First-principles data

Task: estimate the PBEsol result for BaSnS3 (Pnma).
Answer: energy at which optical absorption first reaches 10 per micrometre 2.355 eV, power reflection coefficient at 589 nm 26.52 %, refractive index n (λ = 589 nm) 3.063, extinction coefficient κ (λ = 589 nm) 0.406, refractive index n (λ = 193 nm) 1.772 and extinction coefficient κ (λ = 193 nm) 2.330